compound	system	functional	remark	adsorption energy for molecular (undissociated) adsorption, negative if favorable [eV]
bare (100) face of TiN	tricarbonyl(cycloheptatriene)molybdenum adsorbed on a full inhibitor layer of trimethoxy(propyl)silane (bound by Si(nPr)(OMe)3 → SiC5H13O2* + CH3O*; 1.7 per nm²), 1.78 nm² periodic slab model	optB88-vdW//r2SCAN+rVV10	not checked against measurements	-1.00
a-HfO2 surface covered with fluorine at 6.7 atoms/nm²	MoOCl4 adsorbed, 1.19 nm² periodic slab model	HSE06-D3(BJ)//r2SCAN+rVV10	not checked against measurements; one patch of a glass that a learned potential made; the slab has a lower form	-1.79